InLuO$_{3}$ (space group #73)
functional: an optimally tuned hybrid with spin-orbit coupling
calculated band gap: 4.30 eV

beta-O$_{4}$TeV
functional: r2SCANh
calculated band gap: 2.91 eV